{"formula": "amorphous In-Ga-Zn oxide (In:Ga:Zn = 2:1:3)", "case": "O atom (bonded to 2 In and 2 Zn at 1.88 to 2.16 Å), defect-free, quenched sample 6", "xc": "r2SCAN meta-GGA", "remark": "such values missed their lab check; a learned potential made the glass", "NQCC C_Q for ¹⁷O [MHz]": 0.81, "EFG tensor asymmetry": 0.23}
{"formula": "low-density a-InGaZnO4 model with ρ = 5.24 g·cm⁻³", "case": "O atom (neighbours Zn at 1.99 Å (which has 4 O), Zn at 2.08 Å (4 O), In at 2.10 Å (5 O), In at 2.19 Å (6 O)), no defects, quench #6, broadening = 1 eV, energy calibrated to expt. ZnO peak", "xc": "r²SCAN with a full core hole", "remark": "such values missed their lab check; a learned potential made the glass", "rising-edge energy at 0.25 Mb in the O K-edge absorption spectrum [eV]": 532.03, "spectral centroid Ec of the oxygen K-edge absorption in the range 528 to 548 eV [eV]": 538.35, "energy of the 1st of 2 peaks in the oxygen K-edge X-ray absorption spectrum [eV]": 534.4, "O K-edge absorption peak energy (2nd of 2 peaks) [eV]": 538.8}
{"formula": "argutite (GeO2)", "case": "W_Ge defect, net magnetization 0 μB (q = +2), 1 μB (q = +1)", "xc": "DD-r²SCAN", "remark": "such values missed their lab check", "relaxation energy in charge state +2, from the equilibrium geometry of charge state +1 [eV]": 0.92, "electron–phonon coupling strength (Huang–Rhys factor) in charge state +2, from the geometry of charge state +1": 14, "1D effective phonon energy ħΩ, charge +2, +2/+1 CCD [meV]": 58, "relaxation energy in charge state +1, from the equilibrium geometry of charge state +2 [eV]": 0.94, "electron–phonon coupling strength (Huang–Rhys factor) in charge state +1, from the geometry of charge state +2": 14, "1D effective phonon energy ħΩ, charge +1, +2/+1 CCD [meV]": 58}
{"formula": "NO adsorbed on Si0.5Ge0.5(100), with OH on each dimer's Si and H on its Ge, on alternate sides of the row", "case": "coverage 0.82 per nm², intact", "xc": "r²SCAN+rVV10", "remark": "one random arrangement of the alloy; at best metastable, as a reacted form is lower in r2SCAN+rVV10", "shortest adsorbate-surface N(ads)···Ge(surf) contact (non-bonded) [Å]": 2.88, "largest Δd(N-O) on adsorption [Å]": 0.012}
{"formula": "hydroxylated hexagonal La2O3(0001) (10.0 OH/nm²)", "case": "surface O atom (bonded to 2 La, and to W of the adsorbate; 0.2 Å above the adsorbate-free surface's top heavy atom) beside the adsorbed product of the step O-H* + WF6 → O-WF5* + HF, adsorbed at a surface density of 0.83 × 10¹⁴ per cm²", "xc": "HSE06 ΔSCF on r²SCAN+rVV10 geometries", "remark": "its lab check passed, but had no case like this; one of several forms of this termination; the surface is metastable, as it has a lower form; the product may have lower forms; a little less sure, as it converged slowly", "O 1s core ionization energy (relative to the vacuum level of the surface with no adsorbate, calibrated using one experimental peak) [eV]": 533.95}
{"formula": "4H-SiC", "sg": "P63mc", "case": "As on Si's site next to P on Si's site, in its lowest form at each charge", "xc": "HSE06 hybrid DFT", "remark": "the pair may not be bound; not checked against measurements", "formation energy change ΔE_form at the VBM for defect charge +2 and a -1.5% hydrostatic change in cell volume [meV]": -11, "formation energy change ΔE_form at the VBM for defect charge +2 and a +1.5% hydrostatic change in cell volume [meV]": 11, "formation enthalpy change of the defect in charge state +2 with -2% equibiaxial strain in the (001) plane, Fermi energy at the valence-band edge [meV]": 135, "formation enthalpy change of the defect in charge state +2 with +2% equibiaxial strain in the (001) plane, Fermi energy at the valence-band edge [meV]": 211, "formation energy at -1% strain under [100] uniaxial stress relative to the unstrained crystal, charge state +2, energetically most favourable orientation, Fermi level at the valence band maximum [meV]": 128, "formation energy at +1% strain under [100] uniaxial stress relative to the unstrained crystal, charge state +2, energetically most favourable orientation, Fermi level at the valence band maximum [meV]": 77}
{"formula": "H-covered Ge(001)-2×1, with its top layer of Si", "case": "those unreacted Si-H bonds that were held in place (14 per cell) around the step H* + H* → H2(g) (with both atoms from the first of two neighbouring top atoms that aren't dimerised (SiH-H and SiH-H); each site atom also has an outer H), supercell cross-section 2.6 nm²", "xc": "finite-field PBEsol", "remark": "not checked against measurements; each bond is taken as a local mode", "ΣI_IR of their stretches (before the step, E ∥ surface normal) [km/mol]": 212}
{"formula": "amorphous Ga-Zn-O with Ga:Zn = 5:1", "case": "O atom (neighbours Ga at 1.84 Å (which has 4 O), Ga at 1.95 Å (4 O), Ga at 2.09 Å (4 O); 1.99 Å from the defect) at an O vacancy (charge +2; the missing O was bonded to 3 Ga; nearest metals Ga at 1.7 Å, Ga at 2.4 Å, Ga at 2.7 Å, Ga at 2.9 Å and Ga at 3.2 Å)", "xc": "LAK on r²SCAN geometries", "remark": "such values missed their lab check; a learned potential made the glass", "NQCC C_Q for ¹⁷O [MHz]": 6.03, "EFG tensor asymmetry": 0.64}